[r2SCAN+U] MgMnO(PO4) (Cc): average on-site force constant of Mg = 149 N/m, average on-site force constant of Mn = 323 N/m, average on-site force constant of P = 998 N/m, average on-site force constant of O = 322 N/m
[DFT (r2SCAN)] Cu4TiS4 (I-42m), at 600 K: κ_lat (a axis) = 1.8 W m-1 K-1, phonon thermal conductivity along b = 1.8 W m-1 K-1, lattice thermal conductivity κl in the c direction = 1.4 W m-1 K-1
[r2SCAN + SOC] AgPdO2 (P2/m) (remark: The undoped crystal's own electrons and holes change the coefficient by 10 μV/K or more up to 10¹⁸ per cm³ at 300 K, up to 10²⁰ at 600 K and up to 10²¹ at 900 K, and the second set's often at heavier doping and lower temperature too. Those values, of which some even have their sign reversed, hang on the gap, and on giving electrons and holes the same relaxation time. r2SCAN usually makes a gap too narrow. HSE06 gives these bands a gap of 1.23 eV): 300 K thermoelectric power (TEP) without doping = -186 uV/K, 600 K thermoelectric power (TEP) without doping = -124 uV/K, 900 K thermoelectric power (TEP) without doping = -115 uV/K
[DFT (r2SCAN)] Ti2SbP (P63/mmc): average volume per atom = 18.0 Å³/atom
[DFT (r2SCAN)] AgVAsO6 (C2/c): root-mean-square displacement of arsenic atoms along a at 298 K = 0.065 angstrom, root-mean-square displacement of arsenic atoms along b at 298 K = 0.071 angstrom, √⟨u_c²⟩ of As at 298 K = 0.084 angstrom, root-mean-square displacement of oxygen atoms along a at 298 K = 0.080 angstrom, root-mean-square displacement of oxygen atoms along b at 298 K = 0.083 angstrom, √⟨u_c²⟩ of O at 298 K = 0.088 angstrom
[r2SCAN+rVV10] RuOCl2 (Immm), at 300 K (remark: These force constants put the top of the spectrum at 860 cm⁻¹, where frozen waves give 912, so the fit is doubtful): lattice thermal conductivity along the a axis within a single 100 nm grain = 27 W m-1 K-1, κL along b in a single 100 nm grain = 43 W m-1 K-1, κL ∥ c (within one 100 nm grain) = 1.1 W m-1 K-1
[r2SCAN + SOC] Ge4Se3S (P-1), holes (remark: The undoped crystal's own electrons and holes change the coefficient by 10 μV/K or more up to 10¹⁸ per cm³ at 900 K, and the second set's often at heavier doping and lower temperature too. Those values hang on the gap, and on giving electrons and holes the same relaxation time. r2SCAN usually makes a gap too narrow. HSE06 gives these bands a gap of 1.43 eV): thermopower at 600 K for a doping level of 1e+18 cm⁻³ = 645 uV/K, thermopower at 600 K for a doping level of 1e+19 cm⁻³ = 448 uV/K, thermopower at 600 K for a doping level of 1e+20 cm⁻³ = 259 uV/K, thermopower at 600 K for a doping level of 1e+21 cm⁻³ = 104 uV/K
[HSE06 + SOC] Ca3CrN4 (Pnma), holes: peak relaxation-time-normalized power factor at 300 K = 7.3 ×10¹⁰ W/(m K² s), peak relaxation-time-normalized power factor at 600 K = 16 ×10¹⁰ W/(m K² s), peak relaxation-time-normalized power factor at 900 K = 22 ×10¹⁰ W/(m K² s)
[DFT (r2SCAN)] neodymium lithium tetraphosphate (C2/c), at 600 K: κ_lat (a axis) = 1.8 W m-1 K-1, phonon thermal conductivity along b = 1.9 W m-1 K-1, lattice thermal conductivity κl in the c direction = 1.7 W m-1 K-1
[DFT (r2SCAN)] Zn2GeSiP4 (I-4): thermal-expansion term (dE_g/dT)_TE at 300 K = 0.01 meV/K, zero-point lattice expansion (ZPLE) contribution to the band gap ZPR = 4 meV, thermal expansion contribution to the band gap renormalization at 300 K (including zero-point expansion) = 5 meV
[HSE06 + SOC] BaZrGe2O7 (C2), holes: peak relaxation-time-normalized power factor at 300 K = 14 ×10¹⁰ W/(m K² s), peak relaxation-time-normalized power factor at 600 K = 24 ×10¹⁰ W/(m K² s), peak relaxation-time-normalized power factor at 900 K = 25 ×10¹⁰ W/(m K² s)
[HSE06 + SOC] magnesium antimonate (P42/mnm), holes: peak relaxation-time-normalized power factor at 300 K = 4.8 ×10¹⁰ W/(m K² s), peak relaxation-time-normalized power factor at 600 K = 12 ×10¹⁰ W/(m K² s), peak relaxation-time-normalized power factor at 900 K = 21 ×10¹⁰ W/(m K² s)